PET-OMat-S (machine-learned potential) predicts that Cu2ZnPbSe4 in I-4 (at 2 GPa) (remark: without LO-TO splitting) has a top optical phonon of 211 cm⁻¹.
PET-OMat-S (machine-learned potential) gives tetragonal Ta2W2Al in I4/mmm (remark: without LO-TO splitting) a top optical phonon of 314 cm⁻¹.